crystal	symmetry	system	method	remark	result
Ag2VNbO6	Fm-3m	-	GLLB-SC	-	directionally averaged hole effective mass (harmonic mean) 1.824 m0
Cs2NaInF6	Fm-3m	-	PBE	doubtful	directionally averaged hole effective mass (harmonic mean) 5.456 m0
Sc2O3	R-3c	at 2 GPa	r²SCAN	-	directionally averaged hole effective mass (harmonic mean) 1.358 m0
H2CdSnO4	Pm	-	PBE+U	doubtful	directionally averaged hole effective mass (harmonic mean) 2.061 m0
ordered Mg0.25Zn0.75O	Cm	[001] axis strained uniaxially by +0.5%	PBE	-	directionally averaged hole effective mass (harmonic mean) 0.647 m0; ΔE vs. the undeformed cell 0.110 meV/atom; uniaxial stress σ (positive in tension) 0.563 GPa
Cs2FeGaS4	C2	+3% (001) biaxial strain, out-of-plane dimension fixed	WC	doubtful	directionally averaged hole effective mass (harmonic mean) 2.829 m0
ZnGeTi2O6	R3	-3% biaxial strain parallel to (0001)	PBE	-	directionally averaged hole effective mass (harmonic mean) 3.372 m0; ΔE vs. the undeformed cell 16.08 meV/atom; average of the two in-plane principal stresses (tension taken as positive) -7.429 GPa
β-silicon nitride	-	-	mBJ	-	directionally averaged hole effective mass (harmonic mean) 1.232 m0